We ran LAK on r2SCAN geometries on an O atom (bonded to 2 In, 1 Ga and 1 Zn at 1.98 to 2.29 Å) in InGaZnO4 in a low-density amorphous state at 5.53 g/cm³ (pristine, quenched model 1) (remark: such values missed their lab check; a learned potential made the glass) and found that its quadrupole coupling C_Q of ¹⁷O is -2.38 MHz.